Computed values

Calculations on the reaction C11H26NSi* + H2O → C11H27NSi + OH* at a full inhibitor layer of (dimethylamino)dimethyl(octyl)silane (bound by SiMe2(nOct)(NMe2) → SiC11H26N* + CH3*; 1.3 per nm²) on clean tungsten (110) surface (1.48 nm² supercell, gas pressure 10 Pa) with transition-state theory on optB88-vdW//r2SCAN+rVV10 (remark: r2SCAN+rVV10 missed its lab check on layers' densities and losses; crowded by its periodic images; the products lie above the transition state; with estimated vibrations) yield a k_B T² d ln k/dT for the reaction from the adsorbed state at 250 °C of 0.36 eV, a log10(k/s⁻¹) from the adsorbed state at 250 °C of 9.6 and a log10 of the reactive sticking coefficient at 250 °C of -10.6.

With transition-state theory on rev-vdW-DF2//r2SCAN+rVV10, we obtain for the reaction O-H* + Ru(tmm)(CO)3 → O-Ru(CO)3(tmm·H)* (Ru(tmm)(CO)3 = tricarbonyl(trimethylenemethane)ruthenium) at a full inhibitor layer of phenylphosphonic acid (bound by PhPO3H2 + OH* → PC6H6O3* + H2O; 3.4 per nm²) on OH-terminated amorphous SiO2 (4.1 OH nm⁻²) (1.45 nm² supercell, gas pressure 10 Pa) (remark: not checked against measurements; a surface atom is drawn up, over an unknown barrier; from a constrained structure, not a true saddle; one patch of a glass that a learned potential made; the slab has a lower form; with estimated vibrations) a log10(k/s⁻¹) from the adsorbed state at 250 °C of -36.6.

With r2SCAN+rVV10, we obtain for the reaction MoO2Cl2 → MoO2Cl* + Cl* at a full inhibitor layer of (dimethylamino)trimethylsilane (bound by SiMe3(NMe2) + F* → C2H6N* + SiC3H9F; 2.5 per nm²) on amorphous HfO2 bearing 6.7 fluorine atoms per square nanometer (simulation cell cross-section 1.19 nm²) (remark: not checked against measurements; one patch of a glass that a learned potential made; the slab has a lower form) a reaction energy to the adsorbed products, relative to the separated reactants of -1.30 eV.

With transition-state theory on rev-vdW-DF2//r2SCAN+rVV10, we obtain for the reaction SiH(NMe2)3 → Si(NMe2)3* + H* (SiH(NMe2)3 = tris(dimethylamino)silane) at a full inhibitor layer of butanethiol (bound by BuSH → C4H9S* + ½ H2; 5.7 per nm²), less one molecule per cell, on clean ruthenium (0001) surface (1.57 nm² supercell, gas pressure 10 Pa) (remark: not checked against measurements; a higher saddle may lie on the way; assumes that the H is carried off; with estimated vibrations) a common logarithm of the net per-site reaction rate in s⁻¹ at 150 °C, competition from other reactions ignored of -35.4, a common logarithm of the net per-site reaction rate in s⁻¹ at 250 °C, competition from other reactions ignored of -29.4 and a common logarithm of the net per-site reaction rate in s⁻¹ at 350 °C, competition from other reactions ignored of -25.3.

Calculations on the reaction MoCl5 → MoCl4* + Cl* at a full inhibitor layer of octylphosphonic acid (bound by OctPO3H2 → PC8H18O3* + ½ H2; 5.0 per nm²) on bare TiN(100) (1.78 nm² cell) with r2SCAN+rVV10 (remark: an unconfirmed saddle) yield a d_TS(Mo–Cl), reacting atoms of 3.01 Å and a d_TS(Cl–Ti), reacting atoms of 2.92 Å.

Calculations on the reaction C2H5S2* → C2H4S + SH* at a full inhibitor layer of 1,2-ethanedithiol (bound by ethanedithiol → C2H5S2* + ½ H2; 6.1 per nm²) on clean copper (111) surface (simulation cell cross-section 1.48 nm²) with RPBE//r2SCAN+rVV10 (remark: r2SCAN+rVV10 missed its lab check on layers' densities and losses; its electronic state is in doubt) yield an activation energy barrier of 2.04 eV.